Computed values

Task: estimate the HSE06-D3(BJ)//r2SCAN+rVV10 result for the etch step HF(g) → F (on 1 Ti) + H (on 1 O) (HF splitting its H-F bond, starting over Ti and O) on hydroxylated anatase TiO2(001) bearing 4.7 terminal OH groups per nm² (1.28 nm² surface cell) (remark: not checked against measurements; other bonds change too).
Answer: energy change for the same dissociation on going from isolated reactants to the most stable product identified (whose bonding need not match the equation) -0.59 eV

Q: What does HSE06-D3(BJ)//r2SCAN+rVV10 give for the etch step *ZrF5 + HF(g) → *ZrF5-F + H (on 1 O) (HF splitting its H-F bond) on fluorinated monoclinic ZrO2(-111), with 18.0 F per nm² (1.33 nm² cell) (remark: not checked against measurements; other bonds change too; the surface is metastable, as it has a lower form)?
A: The energy of the same dissociation (from the separated reactants to its lowest product found, which may be bonded otherwise than in the equation) is 0.32 eV.

Task: estimate the HSE06-D3(BJ)//r2SCAN+rVV10 result for the etch step HF(g) → F (on 1 In) + H (on 1 O) (HF splitting its H-F bond, starting over Zn and O) on a-InGaZnO4 with 6.9 OH/nm² (1.16 nm² surface cell) (remark: not checked against measurements; one patch of a glass that a learned potential made; other bonds change too; the surface is metastable, as it has a lower form).
Answer: energy change for the same dissociation on going from isolated reactants to the most stable product identified (whose bonding need not match the equation) -0.97 eV